Computed values

- amorphous indium-gallium oxide (2:1 In:Ga), O atom (bonded to 2 In and 1 Ga; 3.45 Å from the defect) at interstitial H (charge +1; as a hydroxyl; nearest metals Ga at 2.3 Å, In at 2.4 Å, Ga at 2.6 Å, In at 3.0 Å and In at 3.4 Å): HSE06 on r2SCAN geometries (remark: such values missed their lab check; a learned potential made the glass) ¹⁷O quadrupole coupling C_Q (eQV_zz/h) 5.09 MHz